DFT results

α-quartz SiO2 in P3221, interstitial Li, charge +1, C2 symmetry, local vibrational mode: the only one, mostly of atoms other than the defect's Li, in a phonon gap
functional: HSE06 at r²SCAN's lattice
remark: its lab check passed, but had no case like this
ν_harm: 999 1/cm